First-principles data

According to r²SCAN, Co6Al3Ga5 in Pm, #6 has a Ga–neighbour distance averaged over the 11 closest atoms of 2.600 Å and an Al–neighbour distance averaged over the 11 closest atoms of 2.612 Å.